DFT (PBEsol) gives BaHfN2 (No. 160) ((0001) biaxial strain, ε_∥ = +2.4%, ε_⊥ = 0) a mean NN distance of 2.146 Å, a shortest Ba–X distance (X in the first shell) of 2.512 Å and a first-shell Ba bond distance (max.) of 2.512 Å.

r2SCAN meta-GGA gives Hf3VN4 (No. 221) (remark: doubtful) an electronic DOS in a window of about ±0.2 eV centered on the Fermi energy of 0.602 states/eV per atom, a G_VRH of 167.6 GPa, a Hill Young's modulus E_H of 422.6 GPa, a C11 of 597.2 GPa, a C12 of 143.1 GPa and a C44 of 136.5 GPa.

DFT (PBE) gives Hf3SnO8 (No. 10) (at 3 gigapascals) a calculated electronic band gap of 3.09 eV.

r2SCAN meta-GGA gives As2O3 (No. 132) a mass per unit volume of 5.255 g/cm3, a mean NN distance of 2.126 Å, a cell length a of 4.943 Å, a lattice parameter c of 5.117 Å and an average nearest-neighbor distance at the 6-coordinate As site of 2.144 Å. Experimentally, As2O3 (arsenolite (cubic), Fd-3m) has a density of 3.865 g/cm³ (298 K).

PBE+D3(BJ) predicts that Hf4PtS2Se8 (No. 156) (remark: doubtful: the gap is so narrow that the bands may be crossed or inverted) has a calculated electronic band gap of 0.07 eV.

DFT-LDA predicts that gamma-Fe2SiO4 (Fd-3m) (on the lattice of Co2SiO4) has a net magnetic moment μ of 1.14 Bohr magnetons per atom.

TPSS gives MgLaLuO4 (I4mm) an average electron effective mass of 0.54 mₑ.

GFN1-xTB (tight binding) predicts that InAlPAs (R3m) has a cell volume per atom of 23.6 Å^3/atom.

PBE+U gives SrMnV3O10 (No. 2) a formation enthalpy of -2.39 eV per atom.

r2SCAN+rVV10 gives TaZr2N3 (I4/mmm) (+1.5% uniaxial strain along [100]) an electronic DOS in a window of about ±0.2 eV centered on the Fermi energy of 0.354 states/eV per atom.

MACE-MPA-0 (machine-learned potential) gives CoIrSi4 (No. 123) a bulk modulus K of 165 GPa.

r2SCAN meta-GGA gives ScGaO3 (No. 161) a calculated electronic band gap of 4.21 eV.